DFT results

Crystal; Symmetry; Method; Remark; Result
Ca2YI6 (calcium yttrium iodide); P2/m; r2SCAN+rVV10; -; V/N 39.3 Å³ per atom
CsAlS2 (cesium aluminum sulfide); I-42d; PBE; -; ΔEf -1.25 eV atom⁻¹
KZrS2 (potassium zirconium sulfide); R-3m; r2SCAN; -; V/N 22.5 Å³ per atom
CsNbBr3 (cesium niobium bromide); P63/mmc; r2SCAN+rVV10; -; "maximum on-site magnetic moment 1.66 Bohr magnetons; saturation magnetic polarisation Js 0.00 T; energy gain of the FM state over the most stable alternative spin configuration -184 meV per magnetic atom"
Li2BeMo2O5 (lithium beryllium molybdenum oxide); Cm; r2SCAN+U; -; V/N 9.5 Å³ per atom
BaCa2FeTe4Br; I4/mcm; PBE; -; ΔEf -1.18 eV atom⁻¹
EuZnGaO4 (europium zinc gallium oxide); R3m; r2SCAN; the magnetic order is undecided; net spin moment 0.86 μ_B/atom
Cu3VTe4 (copper vanadium telluride); Fmm2; HSE06; -; calculated minimum direct band gap 1.08 eV
Mn2CoH5O; I4mm; r2SCAN+rVV10; -; "maximum on-site magnetic moment 3.87 Bohr magnetons; saturation magnetic polarisation Js 0.00 T; energy gain of the FM state over the most stable alternative spin configuration -135.2 meV per magnetic atom"
Ba2SnTcO6 (barium tin technetium oxide); P4/mmm; HSE06; -; calculated band-gap energy 1.94 eV
Ba2Mg(BO3)2; R-3m; HSE06; -; calculated band-gap energy 6.55 eV
NaAlTe2 (sodium aluminum telluride); I4/mcm; r2SCAN+rVV10; -; ΔEf -0.81 eV atom⁻¹
UPS; I4mm; r2SCAN; -; "crystal density 8.18 g/cc; formation energy ΔEcp relative to the most competing phases -68 meV atom⁻¹; atomization energy per atom 5.44 eV atom⁻¹; electronic DOS g(EF) 0.46 per eV per atom"
Cs5InSn3 intermetallic; P21/m; r2SCAN; -; ΔEf -0.30 eV atom⁻¹
KNiFeF6 (potassium nickel iron fluoride); P42/mmc; r2SCAN+U fit to orders, Monte Carlo; -; Néel temperature TN from a fit to the energies of magnetic orderings 287 K
Rh7Al6 intermetallic; R-3m; r2SCAN; -; "crystal density 8.44 g/cc; atomization energy per atom 5.60 eV atom⁻¹; electronic DOS g(EF) 0.496 per eV per atom"